First-principles data

According to r2SCAN, CdSe (space group P63mc) (wurtzite structure, in shear on (0001) along [2-1-10], other stresses relaxed) has a minimum acoustic wave modulus ρv_min² (24.5% shear strain) of 3.0 GPa.
At the r2SCAN level, GaSb (space group F-43m, No. 216) (under [111] uniaxial tensile stress) (remark: past the first instability in r2SCAN) shows a smallest Christoffel matrix eigenvalue ρv² over all directions at 15% tensile strain of 0.7 GPa.
At the r2SCAN level, W (space group Pm-3n, No. 223) (A15 structure, uniaxial tension along [111], all other stress components relaxed) shows a smallest Christoffel matrix eigenvalue ρv² over all directions at 15% tensile strain of 48.4 GPa.
According to r2SCAN, ZnSe (space group F-43m, No. 216) (under [111] uniaxial tensile stress) has a smallest Christoffel matrix eigenvalue ρv² over all directions at 12.5% tensile strain of 12.8 GPa.
At the r2SCAN level, Al3Sc (space group Pm-3m, No. 221) (L1_2 structure, uniaxial compression along [111], all other stress components relaxed) shows an effective elastic modulus of the slowest sound wave at a compressive strain of 12% of 44.5 GPa.